When an O vacancy with added 2 F near the interface of amorphous SiO2 on amorphous InGaZnO4 (model 2) (5.7 Å into the amorphous SiO2 from interface 1) is calculated with HSE06 (remark: one site in one model; shallow levels aren't counted), the Fermi-level-independent charge state in the band gap of amorphous InGaZnO$_4$ is 0.00 e.
We ran HISS on W_Ga + H near the interface of amorphous Al$_2$O$_3$ on amorphous InGaZnO$_4$ (0.5 Å into the a-InGaZnO$_4$ from interface 1) (remark: one site in one model; shallow levels aren't counted; the passivant doesn't stay bonded at the defect; includes a wider rearrangement of the stack) and found that its Fermi-level-independent charge state in the band gap of amorphous InGaZnO$_4$ is 4 e.
When Sn_Ga + H near the interface of amorphous HfO$_2$ on amorphous InGaZnO$_4$ (6.2 Å into the a-InGaZnO$_4$ from interface 1) is calculated with HSE06 (remark: one site in one model; shallow levels aren't counted), the Fermi-level-independent charge state in the band gap of amorphous InGaZnO$_4$ is 2 e.